First-principles data

With r²SCAN, we obtain for a neutral vacancy on the Al sublattice (V_{Al}) (next to 6 Al and 6 Cu) in NiCu2Al2 (R3m) (35-atom cell, from the pure elements) a defect formation enthalpy ΔH_f of 0.75 eV.

With r²SCAN, we obtain for a neutral Ti interstitial in TiNbAlC (P-3m1) (32-atom cell, from the pure elements) a defect formation enthalpy ΔH_f of 2.90 eV.

With optB88-vdW, we obtain for a neutral vacancy on the Y sublattice (V_{Y}) in YTi2Rh2 (I4/mmm) (25-atom cell, from the pure elements) (remark: doubtful: it includes the strain energy of another functional's geometry) a defect formation enthalpy ΔH_f of 3.67 eV.

Calculations on a neutral Ca vacancy (site 1 of 2) in Ca3CrN3 (Cmcm) (28-atom cell, from the pure elements) with GGA-PBEsol yield a defect formation enthalpy ΔH_f of 1.67 eV.

Calculations on a neutral vacancy on the Pt sublattice (V_{Pt}) in Y4PtAu3 (Pmm2) (32-atom cell, from the pure elements) with GAM (remark: doubtful: it includes the strain energy of another functional's geometry) yield a defect formation enthalpy ΔH_f of 2.61 eV.

With AM05, we obtain for a neutral vacancy on the O sublattice (V_{O}) (next to 3 In and 1 Mg) in ordered Mg0.5Cd0.5In2O4 (R3m) (28-atom cell, from the pure elements) (remark: doubtful: it includes the strain energy of another functional's geometry) a defect formation enthalpy ΔH_f of 4.31 eV.

Calculations on a neutral Ti vacancy in HfTi2C (Cmmm) (36-atom cell, from the pure elements) with SevenNet-0 (machine-learned potential) yield a defect formation enthalpy ΔH_f of 2.86 eV.

With HSE, we obtain for a neutral vacancy on the Cl sublattice (V_{Cl}) in Cs2RhF4Cl2 (I4/mmm) (36-atom cell, from the pure elements) (remark: doubtful: it includes the strain energy of another functional's geometry) a defect formation enthalpy ΔH_f of 1.27 eV.

Calculations on a neutral Ga vacancy (next to 1 In, 2 Se and 1 Te) in a sheet of In2GaTeSe2 (36-atom cell, from the pure elements) with GGA-PBEsol yield a defect formation enthalpy ΔH_f of 1.88 eV.

Calculations on neutral antisite In on the Bi sublattice (In_{Bi}) in Ti5InBi2 (C2/c) (32-atom cell, from the pure elements) with rMS-RPBEl (remark: doubtful: it includes the strain energy of another functional's geometry) yield a defect formation enthalpy ΔH_f of 0.25 eV.

Calculations on a neutral vacancy on the Se sublattice (V_{Se}) in ordered PuSe0.25S0.75 (Pm-3m) (32-atom cell, from the pure elements) with MACE-MPA-0 (machine-learned potential) yield a defect formation enthalpy ΔH_f of 4.17 eV.

Calculations on a neutral vacancy on the Te sublattice (V_{Te}) in SrAg2Te2 (I4/mmm) (25-atom cell, from the pure elements) with PET-MAD-S 1.6 (machine-learned potential) yield a defect formation enthalpy ΔH_f of 2.03 eV.

Calculations on a neutral vacancy on the Pb sublattice (V_{Pb}) (site 4 of 4) in Pb7HgTe8 (Pmmm) (32-atom cell, from the pure elements) with GGA-PBEsol yield a defect formation enthalpy ΔH_f of 1.89 eV.

Calculations on a neutral vacancy on the Pt sublattice (V_{Pt}) (site 3 of 3) in Pt5In (C2/m) (36-atom cell, In-rich) with MACE-MPA-0 (machine-learned potential) yield a defect formation enthalpy ΔH_f of 0.20 eV.

Calculations on neutral interstitial Se (Se_{i}) in Ca8N4Se (I-4m2) (26-atom cell, from the pure elements) with r2SCAN+D3(BJ) (remark: doubtful: it includes the strain energy of another functional's geometry) yield a defect formation enthalpy ΔH_f of -3.90 eV.

Calculations on neutral interstitial As (As_{i}) in Ba2ZnNAs (P21/m) (30-atom cell, from the pure elements) with GGA-PBEsol yield a defect formation enthalpy ΔH_f of 1.44 eV.